Computed values

MgY2Ag (Ima2)
functional: PET-OMAD-S (machine-learned potential)
remark: doubtful: it relaxed to a cell whose proportions differ from the given one's by over 8%
polycrystalline shear modulus in the Voigt-Reuss-Hill approximation: 20.14 GPa
polycrystalline Young's modulus (Hill): 53.22 GPa
highest phonon frequency at q = 0 for the cell used in the calculation: 255.1 cm^-1
energy relative to the P4mm ordering: 27.01 meV atom⁻¹
Poisson's ratio (Voigt–Reuss–Hill average): 0.321
isotropic aggregate VP: 3.824 km s⁻¹

InGa2Al3As6 (P3m1, No. 156), cell parameters taken from InGa2Al3P6
functional: r2SCAN
polycrystalline shear modulus in the Voigt-Reuss-Hill approximation: 40.44 GPa
polycrystalline Young's modulus (Hill): 108.3 GPa
c11: 171.7 GPa
c12: 89.24 GPa
c13: 69.60 GPa